Within r2SCAN+D3(BJ), Te replacing Se (TeSe) (3-fold site) in laitakarite (Bi4Se3) (substitution level 1/12) is found to have a substitution energy of 0.27 eV. Within optPBE-vdW, Pb substituting for In in La2Ir4InGa3 (P-4m2) (1 in 4) (remark: doubtful: it includes the strain energy of another functional's geometry) is found to have a substitution energy of 0.80 eV. Within hybrid DFT (HSE06), Zn substituting for Hg (9-fold site) in CsHg (P-1) (1 in 16) is found to have a substitution energy of 0.76 eV. Ce replacing Y (CeY) (site 1 of 2) in cubic Y2O3 (substitution level 1/16) was studied in DFT (r2SCAN), where its substitution energy equals 0.70 eV. Within DFT-LDA, Pb replacing Ca (PbCa) in orthorhombic calcium tin oxide Ca2SnO4 (Pbam, No. 55) (substitution level 1/8) is found to have a substitution energy of 4.90 eV. Within DFT (r2SCAN), Mg replacing In (MgIn) (next to 1 As and 3 Sb) in trigonal InAlAsSb (P3m1, No. 156) (substitution level 1/8) is found to have a substitution energy of -0.25 eV. P replacing N (PN) (site 2 of 8) in monoclinic indium aluminum nitride InAl7N8 (Pm, No. 6) (substitution level 1/16) was studied in DFT-LDA (remark: doubtful: it includes the strain energy of another functional's geometry), where its substitution energy equals 3.67 eV. Nb replacing Mo (NbMo) (site 2 of 4) in monoclinic Mo9Pt2Ag intermetallic (P2/m, No. 10) (substitution level 1/18) was studied in DFT (r2SCAN), where its substitution energy equals -0.33 eV. Within PBEsol+D3, Ge replacing Ga (GeGa) in tetragonal Ga4NPAs2 (I-42m, No. 121) (substitution level 1/16) (remark: doubtful: it includes the strain energy of another functional's geometry) is found to have a substitution energy of 0.96 eV. Within BLYP, Co substituting for Mn in MnPd5S (P4/mmm) (1 in 4) (remark: doubtful: it includes the strain energy of another functional's geometry) is found to have a substitution energy of 1.33 eV. Within r2SCAN-L, Se substituting for Te (site 1 of 2) in Pd13Te3 (Fd-3m) (1 in 6) (remark: doubtful: it includes the strain energy of another functional's geometry) is found to have a substitution energy of 0.36 eV. Within BEEF-vdW, Au replacing Ru (AuRu) in tetragonal LaRu2Ga2 intermetallic (I4/mmm, No. 139) (substitution level 1/10) (remark: doubtful: it includes the strain energy of another functional's geometry) is found to have a substitution energy of -0.79 eV. Within r2SCAN+SOC, Bi replacing Sc (BiSc) in cubic scandium zirconium oxide ScZr3O (Pm-3m, No. 221) (substitution level 1/8) (remark: doubtful) is found to have a substitution energy of 0.21 eV. Within r2SCAN+D3(BJ), Li replacing Cd (LiCd) (site 2 of 4) in monoclinic Cd4GeSe6 (Cc, No. 9) (substitution level 1/16) (remark: doubtful: it includes the strain energy of another functional's geometry) is found to have a substitution energy of 0.12 eV. Within BEEF-vdW, Pb substituting for Mg in MgLaYAg (P4mm) (1 in 8) is found to have a substitution energy of -0.88 eV. Te replacing Cu (TeCu) (site 1 of 2) in enargite-type Cu3PS4 (substitution level 1/12) was studied in mBEEF (remark: doubtful: it includes the strain energy of another functional's geometry), where its substitution energy equals 3.00 eV. Hf replacing Ta (HfTa) (14-fold site) in orthorhombic Ta5Al3 intermetallic (Fmmm, No. 69) (substitution level 1/20) was studied in PET-OMat-S (machine-learned potential), where its substitution energy equals 0.18 eV. Bi replacing As (BiAs) in chalcopyrite ZnGeAs2 (substitution level 1/16) was studied in DFT-LDA (remark: doubtful: it includes the strain energy of another functional's geometry), where its substitution energy equals 0.98 eV. Within DFT (PBEsol), Pb replacing Ti (PbTi) in tetragonal magnesium titanium oxide MgTi2O4 (I4_1/amd, No. 141) (substitution level 1/8) (remark: doubtful) is found to have a substitution energy of 5.28 eV. Ru replacing Ge (RuGe) in orthorhombic perovskite ZnGeO3 (substitution level 1/8) was studied in hybrid DFT (HSE06), where its substitution energy equals 2.17 eV. Cs replacing Ba (CsBa) in orthorhombic Ba2AuAg3Sn4 intermetallic (C222, No. 21) (substitution level 1/6) was studied in GAM (remark: doubtful: it includes the strain energy of another functional's geometry), where its substitution energy equals 1.49 eV. B replacing Ga (BGa) (site 1 of 3) in trigonal scandium indium gallium nitride Sc2In3Ga3N8 (P3m1, No. 156) (substitution level 1/12) was studied in optB88-vdW (remark: doubtful: it includes the strain energy of another functional's geometry), where its substitution energy equals 0.84 eV. A Zn dopant on a B site in tetragonal NaBTiO₄ (I4̄) (substitution level 1/5) was studied in PET-OMat-S (machine-learned potential), where its substitution energy equals 3.96 eV. Te replacing Sb (TeSb) in tetragonal cadmium antimonide CdSb2 (I4_122, No. 98) (substitution level 1/16) was studied in DFT (PBEsol), where its substitution energy equals 0.03 eV.